[r2SCAN] AuCl4PdRb (Pnma, #62): magnetic moment = 0.00 μB/atom
[HSE06] SiTe3Y (P2_1/c, #14): computed least direct gap = 2.02 eV
[PBEsol+DMFT at 600 K with a fixed double counting, paramagnetic] C2MnTb (Amm2, #38), double counting: fixed, kelvin: 600 (remark: 4f levels left out; 4f moments left out): paramagnet's gap by DMFT = 0.0 eV, lasting local moment by DMFT = 1.8 μB, instantaneous local moment by DMFT = 2.54 μB
[HSEsol] AsNaSr (P6_3/mmc, #194): computed band gap = 1.18 eV
[r2SCAN] YPdGa (Pnma): magnetic moment = 0.00 μB/atom
[r2SCAN] AgCl5Li4 (P2_1, #4): magnetic moment = 0.00 μB/atom
[r2SCAN+U] GaAsO4 (gallium orthoarsenate) (Cmcm, #63), non-spin-polarized: density = 5.18 g/cm³ [observed: GaAsO4 (hexagonal, P3121): density 4.2 g/cm³]
[PBE+D3] BrF2Sb (C2, #5): density = 4.03 g/cm³